Calculated properties

| Formula | Symmetry | System | Method | Remark | Bulk modulus [GPa] |
|---|---|---|---|---|---|
| MgZn3Po4 | P-43m | - | HSE06 | - | 38 |
| ZrSnS4 | C2/m | - | r2SCAN+D3(BJ) | - | 35 |
| orthorhombic calcium bromide | Pnma | - | LDA | doubtful: it relaxed to a cell whose proportions differ from the given one's by over 8% | 25 |
| tetragonal CeInOSe$_2$ | P4/nmm | - | MACE-MPA-0 (machine-learned potential) | - | 61 |
| orthorhombic BaPdBi$_2$ | Cmcm | - | PET-OMat-S (machine-learned potential) | - | 44 |
| Rb2MnBr4 | I4/mmm | - | MACE-MPA-0 (machine-learned potential) | not the ground state | 16 |
| orthorhombic ZnHg$_4$S$_2$Se$_3$ | Imm2 | - | Stillinger-Weber (force field) | - | 60 |
| K2AlF6 | P-3m1 | at 15 GPa | PBEsol | - | 108 |
| HgAlN3O6 | R3 | - | MACE-MPA-0 (machine-learned potential) | - | 8 |
| AlBi2Se4 | R-3m | on the lattice of InBi2Se4 | r2SCAN+rVV10 | - | 19 |
| BaInCuS3 | Cmcm | - | PET-OMAD-S (machine-learned potential) | - | 56 |
| ScAuAg | I4mm | - | MACE-MPA-0 (machine-learned potential) | - | 111 |
| monoclinic Ca$_2$LaInCu$_2$Se$_6$ | Pm | - | SevenNet-l3i5 (machine-learned potential) | - | 43 |
| trigonal HfWNbC$_3$ | P3m1 | - | MACE-MPA-0 (machine-learned potential) | - | 334 |
| cubic NbCu$_3$ | Pm$\bar{3}$m | at the lattice parameters of NbRu$_3$ | PBEsol | - | 112 |
| monoclinic Hf$_3$V$_4$N$_7$ | C2/m | - | PBEsol | - | 267 |